Calculated properties

Compound & Functional & Remark & Result \\
\hline
non-crystalline nickel-tungsten-iridium-boron (50 at.% Ni, 24 at.% W, 14 at.% Ir and 12 at.% B) & r²SCAN & a learned potential made the glass & harmonic cV at 100 K 0.136 kJ/(kg K); harmonic cV at 150 K 0.177 kJ/(kg K); harmonic cV at 200 K 0.199 kJ/(kg K); harmonic cV at 250 K 0.212 kJ/(kg K); harmonic cV at 300 K 0.221 kJ/(kg K); harmonic cV at 400 K 0.230 kJ/(kg K) \\
amorphous Sn63Ga27Zn10 oxide & r2SCAN+rVV10 & a learned potential made the glass & harmonic cV at 500 K 0.478 kJ/(kg K); harmonic cV at 600 K 0.495 kJ/(kg K) \\
amorphous Zn46Ga35Sn19 oxide & r2SCAN+rVV10 & a learned potential made the glass & harmonic cV at 100 K 0.205 kJ/(kg K); harmonic cV at 150 K 0.297 kJ/(kg K); harmonic cV at 200 K 0.368 kJ/(kg K); harmonic cV at 250 K 0.421 kJ/(kg K); harmonic cV at 300 K 0.459 kJ/(kg K); harmonic cV at 400 K 0.508 kJ/(kg K) \\
Zn24.2Ga10.3In10.3O55.2 glass & r2SCAN+rVV10 & a learned potential made the glass & harmonic cV at 100 K 0.211 kJ/(kg K); harmonic cV at 150 K 0.299 kJ/(kg K); harmonic cV at 200 K 0.367 kJ/(kg K); harmonic cV at 250 K 0.415 kJ/(kg K); harmonic cV at 300 K 0.451 kJ/(kg K); harmonic cV at 400 K 0.494 kJ/(kg K) \\
amorphous Si81N19 at 2.289 g/cm³ & r2SCAN+rVV10 & a learned potential made the glass & harmonic cV at 500 K 0.870 kJ/(kg K); harmonic cV at 600 K 0.900 kJ/(kg K) \\
Ti15.5Ta7.3Ge6.3Nb2.5O68.3 glass & r2SCAN+rVV10 & a learned potential made the glass & harmonic cV at 100 K 0.189 kJ/(kg K); harmonic cV at 150 K 0.288 kJ/(kg K); harmonic cV at 200 K 0.366 kJ/(kg K); harmonic cV at 250 K 0.425 kJ/(kg K); harmonic cV at 300 K 0.470 kJ/(kg K); harmonic cV at 400 K 0.530 kJ/(kg K) \\
amorphous Fe79B8P7Co6 & r²SCAN & a learned potential made the glass & harmonic cV at 100 K 0.241 kJ/(kg K); harmonic cV at 150 K 0.335 kJ/(kg K); harmonic cV at 200 K 0.387 kJ/(kg K); harmonic cV at 250 K 0.417 kJ/(kg K); harmonic cV at 300 K 0.436 kJ/(kg K); harmonic cV at 400 K 0.458 kJ/(kg K) \\
Si15Al14.3Zr6.4O64.3 glass & r2SCAN+rVV10 & a learned potential made the glass & harmonic cV at 500 K 0.844 kJ/(kg K); harmonic cV at 600 K 0.891 kJ/(kg K) \\
Nb18.9La5.3Ti3.7Si3.1O68.9 glass & r2SCAN+rVV10 & a learned potential made the glass & harmonic cV at 500 K 0.567 kJ/(kg K); harmonic cV at 600 K 0.589 kJ/(kg K) \\
non-crystalline iron-cobalt-phosphorus (68 at.% Fe, 9 at.% Co and 23 at.% P) & r²SCAN & a learned potential made the glass & harmonic cV at 100 K 0.247 kJ/(kg K); harmonic cV at 150 K 0.342 kJ/(kg K); harmonic cV at 200 K 0.395 kJ/(kg K); harmonic cV at 250 K 0.426 kJ/(kg K); harmonic cV at 300 K 0.445 kJ/(kg K); harmonic cV at 400 K 0.465 kJ/(kg K) \\
BC:H glass (55 at.% B, 28 at.% C and 17 at.% H, mass density 2.052 g cm⁻³) & r2SCAN+rVV10 & a learned potential made the glass & harmonic cV at 500 K 1.73 kJ/(kg K); harmonic cV at 600 K 1.91 kJ/(kg K) \\
boron-carbon glass (69 at.% B and 31 at.% C, mass density 2.101 g cm⁻³) & r2SCAN+rVV10 & a learned potential made the glass & harmonic cV at 500 K 1.62 kJ/(kg K); harmonic cV at 600 K 1.77 kJ/(kg K) \\
silicon-tellurium glass (16 at.% Si and 84 at.% Te) & r2SCAN+rVV10 & a learned potential made the glass & harmonic cV at 100 K 0.170 kJ/(kg K); harmonic cV at 150 K 0.192 kJ/(kg K); harmonic cV at 200 K 0.203 kJ/(kg K); harmonic cV at 250 K 0.209 kJ/(kg K); harmonic cV at 300 K 0.213 kJ/(kg K); harmonic cV at 400 K 0.217 kJ/(kg K) \\
non-crystalline iron-cobalt-zirconium (52 at.% Fe, 28 at.% Co and 20 at.% Zr) & r²SCAN & a learned potential made the glass; some cells are partly ordered & harmonic cV at 500 K 0.381 kJ/(kg K); harmonic cV at 600 K 0.384 kJ/(kg K) \\
amorphous Fe72B14Co14 & r²SCAN & a learned potential made the glass & harmonic cV at 100 K 0.232 kJ/(kg K); harmonic cV at 150 K 0.328 kJ/(kg K); harmonic cV at 200 K 0.384 kJ/(kg K); harmonic cV at 250 K 0.417 kJ/(kg K); harmonic cV at 300 K 0.438 kJ/(kg K); harmonic cV at 400 K 0.462 kJ/(kg K) \\
amorphous Zr58Hf42 oxide & r2SCAN+rVV10 & a learned potential made the glass & harmonic cV at 500 K 0.419 kJ/(kg K); harmonic cV at 600 K 0.433 kJ/(kg K) \\
amorphous B54Al28Mg13Si5 oxynitride with 25% N & r2SCAN+rVV10 & a learned potential made the glass & harmonic cV at 500 K 1.14 kJ/(kg K); harmonic cV at 600 K 1.22 kJ/(kg K) \\
SiC1.632 glass (mass density 2.324 g cm⁻³) & r2SCAN+rVV10 & a learned potential made the glass & harmonic cV at 500 K 1.06 kJ/(kg K); harmonic cV at 600 K 1.14 kJ/(kg K) \\
molybdenum-tungsten-titanium-boron glass (31 at.% Mo, 19 at.% W, 10 at.% Ti and 40 at.% B) & r²SCAN & a learned potential made the glass & harmonic cV at 500 K 0.307 kJ/(kg K); harmonic cV at 600 K 0.316 kJ/(kg K) \\
Si16.2Al13.1Mg9.3O61.4 glass & r2SCAN+rVV10 & a learned potential made the glass & harmonic cV at 500 K 1.01 kJ/(kg K); harmonic cV at 600 K 1.07 kJ/(kg K) \\
La32.7Mg10.9O49N7.3 glass & r2SCAN+rVV10 & a learned potential made the glass & harmonic cV at 500 K 0.409 kJ/(kg K); harmonic cV at 600 K 0.417 kJ/(kg K) \\
Hf20.2Al12.8Zr2.5O64.5 glass & r2SCAN+rVV10 & a learned potential made the glass & harmonic cV at 500 K 0.418 kJ/(kg K); harmonic cV at 600 K 0.435 kJ/(kg K) \\
Zr18.5Bi17.8O63.7 glass & r2SCAN+rVV10 & a learned potential made the glass & harmonic cV at 100 K 0.147 kJ/(kg K); harmonic cV at 150 K 0.210 kJ/(kg K); harmonic cV at 200 K 0.256 kJ/(kg K); harmonic cV at 250 K 0.289 kJ/(kg K); harmonic cV at 300 K 0.312 kJ/(kg K); harmonic cV at 400 K 0.340 kJ/(kg K) \\
silicon-carbon-oxygen-hydrogen glass (31 at.% Si, 53 at.% C, 10 at.% O and 6 at.% H, mass density 2.655 g cm⁻³) & r2SCAN+rVV10 & a learned potential made the glass & harmonic cV at 100 K 0.183 kJ/(kg K); harmonic cV at 150 K 0.345 kJ/(kg K); harmonic cV at 200 K 0.500 kJ/(kg K); harmonic cV at 250 K 0.639 kJ/(kg K); harmonic cV at 300 K 0.758 kJ/(kg K); harmonic cV at 400 K 0.945 kJ/(kg K) \\